Computed values

YZr2N3 (yttrium zirconium nitride) (P-3m1); vdW-DF3-opt2; D(E) averaged from about 0.2 eV below to about 0.2 eV above EF 0.274 states/eV per atom
Se (C2/m); rVV10; shortest Se nearest-neighbour distance 2.327 Å; longest Se bond length in the first coordination shell 2.327 Å
Mg2GeO4 (Fd-3m), +3% uniaxial deformation along [001]; r²SCAN; softest optical mode frequency at q = 0 (negative if unstable) 199.2 cm^-1
Rb2SrPb2Se4 (rubidium strontium lead selenide) (C2/m); GGA-PBEsol; conduction-band effective mass 0.30 m_e